DFT results

Compound  Space group  Case  Functional  Remark  Seebeck coefficient at 600 K and a carrier concentration of 1e+18 cm⁻³ [μV/K]  Seebeck coefficient at 600 K and a carrier concentration of 1e+19 cm⁻³ [μV/K]  Seebeck coefficient at 600 K and a carrier concentration of 1e+20 cm⁻³ [μV/K]  Seebeck coefficient at 600 K and a carrier concentration of 1e+21 cm⁻³ [μV/K]
NaBS2O8  P2/c  holes  r2SCAN with spin–orbit coupling  The holes are so heavy that they may hop rather than move in bands, which the calculation assumes  757  559  362  171
boron nitride (BN)  F4̄3m  valence-band holes  r2SCAN with spin–orbit coupling  -  681  483  288  115